Computed values

* LaRhGe (C2/m): r²SCAN+SOC volume 22.3 Å³ per atom
* Pb2SnS3 (Pmmn), (110) surface, 11.7 Å film: PBEsol ionization potential 4.43 eV